Computed values

PBEsol gives monoclinic CoAuNi₂Si₄ (space group No. 6) a shortest distance from Au to its first shell of neighbours of 2.406 Å and a longest distance from Au to its first shell of neighbours of 2.765 Å.
LDA gives monoclinic Au₄O₃S₃ (space group No. 5) a shortest distance from Au to its first shell of neighbours of 2.004 Å and a longest distance from Au to its first shell of neighbours of 2.326 Å.